Simulation summary

SiO2 (I4/mcm), neutral Si interstitial, 24-atom cell / rev-vdW-DF2 / maximum displacement of a host atom from its unrelaxed position 0.845 Å
Sc2MnS3 (Immm) / DFT (LDA) (remark: not the ground state) / magnetic moment per atom 0.67 Bohr magnetons per atom
SbOBr (P4/nmm), sheet, 2L / DFT-HSE06 / ionization potential (IP) 7.26 eV
B2NP (P3m1) / PET-OMAD-S (machine-learned potential) (remark: without LO-TO splitting) / highest phonon wavenumber at q = 0 (without LO–TO splitting) 964 cm-1
Zn2PBr (R3m), sheet, 2L / PBE+D3(BJ) (remark: doubtful: the gap is so narrow that the bands may be crossed or inverted) / computed lowest direct bandgap 0.091 eV
LiAgCl2 (Pmmn) / PET-MAD-S 1.6 (machine-learned potential) / Debye characteristic temperature from elastic data 234.7 K
BiSbSe3 (R3m) / r²SCAN+D3(BJ) / lattice parameter along the a axis 4.083 Å / length of lattice vector c 29.09 Å / crystal density 6.733 g/cc / nearest-neighbor distance averaged over all atoms 2.857 Å / average interlayer distance d 9.697 Å
GeSi2N4 (R3m) / revPBE+D3(BJ) / computed widest DOS gap near the Fermi level EF 2.691 eV / computed energy gap between occupied and unoccupied states 2.691 eV